{"formula": "KNa3(SeO3)2", "sg": "P-3", "xc": "HSE06", "calculated smallest valence-to-conduction band separation at the same k-point [eV]": 5.82, "calculated band gap in the presence of spin-orbit coupling [eV]": 5.53}